Calculated properties

We ran r2SCAN on BCW (P2/m) (1/1 superlattice) and found that its average distance between B and its 3 nearest neighbours is 1.725 Å and its average distance between C and its 3 nearest neighbours is 1.668 Å.